Calculated properties

Formula, Space group, Case, Functional, Remark, Result
pyrite-type silicon diphosphide, -, "neutral Si vacancy defect, periodic cell with 24 atoms", DFT-PBE, -, density of states N(E) averaged over approximately EF ± 0.4 eV 0.314 states/eV per atom
Ta₃V₃B₄, #10, "neutral B vacancy defect (site 1 of 2), periodic cell with 30 atoms", DFT-PBEsol, -, density of states N(E) averaged over approximately EF ± 0.4 eV 0.453 states/eV per atom
HfNbN₂, #156, "substitutional Ti on the Hf site, on 1 of 9 sublattice sites", DFT-PBE, -, density of states N(E) averaged over approximately EF ± 0.4 eV 0.360 states/eV per atom
C14 ZrAl2, P63/mmc, -, DFT (LDA), -, density of states N(E) averaged over approximately EF ± 0.4 eV 0.383 states/eV per atom
TiWO5, Pmn21, "F substituting for O (next to 1 Ti and 1 W), 5% F", DFT-PBEsol, -, density of states N(E) averaged over approximately EF ± 0.4 eV 0.134 states/eV per atom
RbCu₄S₃, #123, -, DFT-PBE, doubtful, density of states N(E) averaged over approximately EF ± 0.4 eV 0.445 states/eV per atom
ThGa₂, #191, -0.75% biaxial strain in the (0001) plane, DFT-PBEsol, doubtful, density of states N(E) averaged over approximately EF ± 0.4 eV 0.300 states/eV per atom
delta3-molybdenum mononitride, -, -, DFT-PBEsol, -, density of states N(E) averaged over approximately EF ± 0.4 eV 0.409 states/eV per atom
Cu₃ZnPd₂, #164, -, WC, -, density of states N(E) averaged over approximately EF ± 0.4 eV 0.356 states/eV per atom
LiFeP, #129, -, DFT (LDA), -, density of states N(E) averaged over approximately EF ± 0.4 eV 0.564 states/eV per atom
HfZrCu₂Si₄, #99, -, DFT-r2SCAN, doubtful, density of states N(E) averaged over approximately EF ± 0.4 eV 0.333 states/eV per atom
Hf₆ZrC₇, #166, "substitutional Sc on the Hf site (site 2 of 3), 16.7% Sc doping", DFT-PBEsol, -, density of states N(E) averaged over approximately EF ± 0.4 eV 0.226 states/eV per atom
VW, #221, -, DFT-r2SCAN, -, density of states N(E) averaged over approximately EF ± 0.4 eV 0.774 states/eV per atom; polarization-averaged intraband plasma energy 7.791 eV; ρ0λ averaged over transport directions 5.666 10⁻¹⁶ Ω m²
PdNi₃Ge₂Si₂, #6, "neutral Pd vacancy defect, periodic cell with 32 atoms", DFT-PBEsol, -, density of states N(E) averaged over approximately EF ± 0.4 eV 0.314 states/eV per atom
1T-rhodium ditelluride, -, "substitutional P on the Te site, on 1 of 18 sublattice sites", DFT (LDA), -, density of states N(E) averaged over approximately EF ± 0.4 eV 0.536 states/eV per atom
Hf₂Zr₂C₃N, #166, "neutral N vacancy defect, periodic cell with 32 atoms", DFT-r2SCAN, -, density of states N(E) averaged over approximately EF ± 0.4 eV 0.173 states/eV per atom
Ge₅C₃, #25, "substitutional P on the C site (site 2 of 2), 16.7% P doping", DFT-PBEsol, -, density of states N(E) averaged over approximately EF ± 0.4 eV 0.164 states/eV per atom
Sc₂AgGeN₄, #187, "substitutional In on the Sc site, on 1 of 8 sublattice sites", DFT (LDA), doubtful, density of states N(E) averaged over approximately EF ± 0.4 eV 0.223 states/eV per atom
MnFe, #221, -, DFT-PBEsol, "doubtful: the average over energy may be far from the value at the Fermi level itself, and can even change the other way", density of states N(E) averaged over approximately EF ± 0.4 eV 1.306 states/eV per atom
TaC (tantalum(IV) carbide), #186, "neutral C vacancy defect (site 1 of 2), periodic cell with 32 atoms", DFT-PBE, -, density of states N(E) averaged over approximately EF ± 0.4 eV 0.422 states/eV per atom
IrCu₆Al, #123, "substitutional Ru on the Ir site, on 1 of 4 sublattice sites", DFT-PBE, -, density of states N(E) averaged over approximately EF ± 0.4 eV 0.383 states/eV per atom
pyrite-type nickel disulphide, -, -, DFT-PBE, -, density of states N(E) averaged over approximately EF ± 0.4 eV 0.761 states/eV per atom
W₃MoGeSi₇, #8, -, r2SCAN+rVV10, -, density of states N(E) averaged over approximately EF ± 0.4 eV 0.107 states/eV per atom
SiC, Pmm2, "H substituting for C (next to 4 C), under +2.4% of biaxial strain in the (010) plane, 1 in 16", GFN1-xTB (tight binding), -, density of states N(E) averaged over approximately EF ± 0.4 eV 0.277 states/eV per atom